First-principles data

ZnGa3Al12 [P4/mmm], Ge incorporated on the Al sublattice (site 3 of 5), 1 out of 24 by DFT-r2SCAN => density of states within about 0.4 eV of the Fermi level 0.340 states/eV per atom